DFT results

Compound & Symmetry & System & Functional & ΔV/V$_{0}$ [%] \\
\hline
Pb$_{2}$CO$_{3}$Br$_{2}$ & P4/mbm, no. 127 & at 7.5 GPa & DFT (r2SCAN) & -11.61 \\